Calculated properties

We ran r2SCAN meta-GGA on a Ga atom (bonded to 5 O; 3.99 Å from the defect) at an O vacancy holding one H (charge -1; as H on metal; the missing O was bonded to 1 Ga and 2 Zn; nearest metals Ga at 1.7 Å, Zn at 1.9 Å, Zn at 2.1 Å, Ga at 3.2 Å and Ga at 3.6 Å) in InGaZnO₄ (amorphous) (remark: not checked against measurements; a learned potential made the glass; it may ionize in a larger cell; metals trap two of the electrons, and in HSE06 such forms are almost never as stable as charge +1; without the cell's charged background, about 0.2 eV higher per unit of positive charge; with the core hole its sign may differ) and found that its ΔEB(Ga 1s, initial state) with respect to the pristine-film Ga average is 0.35 eV and its initial-state contribution to the Ga 1s binding energy shift, referenced to the same atom with no defect present is 0.15 eV.